Calculated properties

According to DFT-PBEsol, Ga₂AlPAs₂ in C2 (+2.25% isotropic strain within the (001) plane) has an orientationally averaged effective hole mass (harmonic average) of 0.147 m_0, an energy difference ΔE with respect to the unstrained lattice of 7.637 meV per atom and an average in-plane stress (σ_xx + σ_yy)/2 (tensile > 0) of 2.492 GPa.
At the DFT-PBEsol level, Ba2ScGaO4F2 in I4/mmm (+1% biaxial strain in the (110) plane) (remark: doubtful) shows an orientationally averaged effective hole mass (harmonic average) of 1.060 m_0.
At the optB88-vdW level, LiNbO₂ in P6₃/mmc (ε_biax = +2% in the (112̄0) plane, all other strains zero) shows an orientationally averaged effective hole mass (harmonic average) of 0.678 m_0.
At the DFT (LDA) level, CsTlF₃ in Fm3̄m shows an orientationally averaged effective hole mass (harmonic average) of 0.883 m_0.
At the DFT-PBE level, GaSc₅N₆ in P6̄m2 shows an orientationally averaged effective hole mass (harmonic average) of 0.317 m_0.
At the DFT-PBEsol level, ordered Sr₀.₅Ca₀.₅Hf₀.₅Zr₀.₅O₃ in F4̄3m (remark: doubtful) shows an orientationally averaged effective hole mass (harmonic average) of 1.234 m_0.
At the DFT-PBEsol level, ordered Cd₀.₂Zn₀.₈S in I4̄m2 shows an orientationally averaged effective hole mass (harmonic average) of 0.349 m_0.
According to DFT-PBEsol, ordered Ga₀.₂In₀.₈P in Imm2 (external pressure of 0.5 GPa) has an orientationally averaged effective hole mass (harmonic average) of 0.145 m_0.